DFT results

Calculations on Mo(CH₂CHCHCH₂)₃ on Mo(110) with rev-vdW-DF2 (remark: some starts fell apart, so it may be short-lived) yield a vibrational zero-point energy change accompanying adsorption of -0.47 eV, a sum of net atomic Bader charges over the adsorbate of -2.80 e, a ΔΦ upon adsorption (1 adsorbate per 1.75 nm²) of -1.01 eV and a highest unscaled harmonic adsorbate frequency ω_max of 3039 cm^-1.